Computed values

A S_N-V_Ga pair in GaN (charge +1, spin 3/2, about C3v symmetry, nucleus: Ga with 4 N at 1.93 to 1.94 Å, 1.94 Å from the atom with the most spin, mean of 3 alike) was studied in DFT-HSE06 (remark: the ground state is unsure; the isotropic part lacks core polarization), where its principal value of A(⁶⁹Ga) closest to zero equals -30.0 MHz, its ⁶⁹Ga principal hyperfine coupling constant (second largest in magnitude) equals -33.5 MHz and its largest-magnitude principal value of the ⁶⁹Ga hyperfine tensor equals -34.3 MHz.
Within DFT-HSE06, a Li_Ga-N_O pair in monoclinic Ga2O3 (charge +1, spin 1, on the Ga site with 4 O at a mean 1.84 Å and the O site with 3 Ga at a mean 1.91 Å, about C1 symmetry, nucleus: Ga with 4 O at 1.83 to 1.85 Å, 3.99 Å from the atom with the most spin) (remark: the isotropic part lacks core polarization) is found to have a principal value of A(⁶⁹Ga) closest to zero of 4.13 MHz, a ⁶⁹Ga principal hyperfine coupling constant (second largest in magnitude) of 4.55 MHz and a largest-magnitude principal value of the ⁶⁹Ga hyperfine tensor of 6.43 MHz.
A Ga_As-Zn_Ga pair in GaAs (charge 0, spin 1/2, about Cs symmetry, nucleus: Ga with 3 Ga at 2.40 to 2.50 Å, part of the defect and with the most spin) was studied in DFT-HSE06 (remark: probably depends on the cell's size; the isotropic part lacks core polarization), where its principal value of A(⁶⁹Ga) closest to zero equals 36.2 MHz, its ⁶⁹Ga principal hyperfine coupling constant (second largest in magnitude) equals -202 MHz and its largest-magnitude principal value of the ⁶⁹Ga hyperfine tensor equals -216 MHz.